## reaction Ir(MeCp)(chd)* → Ir(chd)* + (MeCp)* on Ir(211) precovered with 5.5 H per nm², 1.82 nm² cell, chd: 1,3-cyclohexadiene
optB88-vdW//rev-vdW-DF2 results
remark: the same calculation in rev-vdW-DF2 missed its lab check on clean surfaces' barriers; an adsorbate's ring lies on the surface, and has nearly left its metal
activation barrier from the adsorbed reactant: 0.23 eV

## gas-phase dissociative ionization e⁻ + SiF3(iPr-amd) → SiF3⁺ + iPr-amd + 2 e⁻, iPr-amd: N,N'-diisopropylacetamidinato
ωB97M-V//ωB97X-D3(BJ) results
remark: not checked against measurements
thermochemical threshold energy at 0 K: 13.87 eV

## boron nitride (F-43m), Mg incorporated on the B sublattice paired with C incorporated on the N sublattice, minimum-energy configuration at every charge state
r2SCAN results
remark: not checked against measurements
lowest principal value of the elastic dipole (positive if it expands the crystal) (charge 0): 20.2 eV
middle principal value of the elastic dipole (positive if it expands the crystal) (charge 0): 30.4 eV
highest principal value of the elastic dipole (positive if it expands the crystal) (charge 0): 30.4 eV

## reactant complex of the gas-phase oxidative addition Ru(cod)(CO)2 + CH3OH → RuH(CH3O)(cod)(CO)2, singlet; cod: 1,5-cyclooctadiene
ωB97X-D3(BJ) results
entropy at 298 K and 1 bar relative to the separated reactants: -165.7 J/(mol K)
total Hirshfeld charge on the first reactant's atoms: -0.15 e

## adsorbate-free Ru(0001), surface Ru atom (bonded to 9 Ru, and to O and C of the adsorbate; level with the adsorbate-free surface's top heavy atom; one of 4 alike) beside intact adsorbed dicobalt hexacarbonyl tert-butylacetylene, surface concentration Γ = 0.63 nm⁻²
r2SCAN ΔSCF on r2SCAN+rVV10 geometries results
remark: its lab check passed, but had no case like this; partly dissociated, with a bond stretched by over 18%
core-level Ru 3d5/2 binding energy (from the Fermi level, calibrated to one measured line): 279.88 eV
core-level Ru 3d5/2 binding-energy shift (relative to the substrate's own line): -0.11 eV
initial-state part of the Ru 3d5/2 shift (relative to the substrate's own line): -0.10 eV
final-state (screening) part of the Ru 3d5/2 shift (relative to the substrate's own line): -0.01 eV

## amorphous InGaZnO4 of low density (5.24 g/cm³), O atom (of a hydroxyl; neighbours Ga at 1.96 Å (which has 4 O), Zn at 2.04 Å (5 O), In at 2.52 Å (6 O); H at 0.984 Å; 0.98 Å from the defect) at interstitial H (charge +1; as a hydroxyl; nearest metals Ga at 2.4 Å, Zn at 2.5 Å, In at 2.9 Å, Zn at 2.9 Å and Zn at 3.0 Å), 1 eV broadening, energy scale calibrated to ZnO's measured peak
LAK with a full core hole on r2SCAN geometries results
remark: such values missed their lab check; a learned potential made the glass; includes a lasting rearrangement of the glass
onset of the O K-edge absorption (where the cross-section reaches 0.25 Mb): 534.01 eV
centroid of the O K-edge absorption (over 528 to 548 eV): 539.32 eV
peak energy of the O K-edge absorption (the only peak): 537.0 eV

## rhombohedral bismuth selenide (R-3m), Ta incorporated on the Bi sublattice, chemical potentials referenced to the elemental phases
HSE06 results
remark: a hybrid suits this metal reservoir poorly; not checked against measurements
formation energy with Fermi level in mid gap: -1.37 eV
most stable charge with Fermi level in mid gap: 2 e
formation energy with Fermi level at valence band top (charge +2): -2.21 eV

## the aqueous cleavage of the Si-Cl bond of SiH(SiH3)2-Cl (a cluster model of silicon after a halogen's etch) by F⁻, 3 further explicit waters, etchant at 1 mol/L, associative path
ωB97M-V/SMD//B3LYP-D4 results
remark: this method missed its lab check; no saddle was found, so a constrained structure stands in for it
electronic energy of the second transition state relative to the separated reactants (Si-Cl breaks): -98.3 kJ/mol